According to r2SCAN-D4//ωB97X-D3(BJ), the electron-induced loss of a singly charged chlorine cation from gas-phase VCl$_{4}$ leaving neutral VCl$_{3}$ and 2 free electrons (remark: not checked against measurements) has a thermochemical threshold at 0 K of 16.49 eV.